DFT results

Formula & Space group & Method & Result \\
\hline
tetragonal ZnMg$_{2}$CaN & P4/mmm, #123 & HSE12s & average DOS within approximately ±0.4 eV of the Fermi level 0.386 states/eV per atom; modulus of rigidity (Hill average) 41.54 GPa; Hill-averaged Young's modulus 102.4 GPa; frequency of the highest optical mode at Γ in the computed cell 425.1 cm^-1; ν$_{VRH}$ 0.233; aggregate compressional wave velocity V$_{P}$ 6.221 km s⁻¹ \\
orthorhombic Ni$_{3}$CoYb$_{2}$Si$_{4}$ & C222, #21 & HSE06 & total magnetic moment per atom 0.24 μB per atom \\